Calculations on the reaction C2H4* + O* → CH2CH* + OH* on Cu(111) with harmonic transition-state theory on RPBE//rev-vdW-DF2 yield a log10 of the forward rate constant in s⁻¹ (200 °C, per site at unit coverages) of 2.3, a log10 of the forward rate constant in s⁻¹ (300 °C, per site at unit coverages) of 4.0, a log10 of the forward rate constant in s⁻¹ (400 °C, per site at unit coverages) of 5.3 and a log10 of the backward rate constant in s⁻¹ (300 °C, per site at unit coverages) of 6.1.